First-principles data

corundum (Al2O3), Y–vacancy complex (Y_Al–Va_Al), most stable configuration of each charge state by DD-r²SCAN (remark: not checked against measurements) → relaxation volume for q = -1, EF at the VBM 15.6 Å^3, relaxation volume of the defect with charge -1, electron chemical potential at the CBM 7.6 Å^3, strain derivative of the defect formation energy, dE_f/dε, for biaxial tension in the (001) plane, q = -1, EF at the VBM -379 meV/%, strain derivative of the defect formation energy for uniaxial stress along [100] (tensile strain positive), charge state -1, EF at the VBM, minimum over defect orientations -222 meV/%, max. dE_f/dε over orientations (uniaxial stress ∥ [100], tensile ε > 0, q = -1, EF = E_VBM) -39 meV/%
cubic BAs [F-43m], interstitial Co, in the lowest form on its migration path by r²SCAN (remark: not checked against measurements) → relaxation volume for q = +1, EF at the VBM 10.6 Å^3, relaxation volume of the defect with charge +1, electron chemical potential at the CBM 9.4 Å^3
SiC [No. 216], O_Si at the ISF on the (111) plane, defect charge of 0 by r²SCAN (VASP) → defect relaxation volume away from the fault, in the bulk-like region 0.0 Å^3
ferroelectric orthorhombic HfO2, Mg–Sc complex (Mg_Hf–Sc_Hf), most stable configuration of each charge state by HSE (remark: not checked against measurements) → relaxation volume for q = -1, EF at the VBM 2.3 Å^3, relaxation volume of the defect with charge -1, electron chemical potential at the CBM 0.9 Å^3, strain derivative of the defect formation energy, dE_f/dε, for biaxial tension in the (001) plane, q = -1, EF at the VBM 43 meV/%, rate of change of formation energy with axial tensile strain, stress applied along [100] only, charge -1, electron chemical potential at the valence band maximum 84 meV/%